First-principles data

1. S substituting for Sc at the Σ11 (113)[1-10] symmetric tilt grain boundary in L12 Al3Sc, 0.9 solute atoms per nm²: RPBE (remark: not checked against measurements) minimum E_seg with respect to an equivalent bulk Al3Sc site (negative if bound) -1.43 eV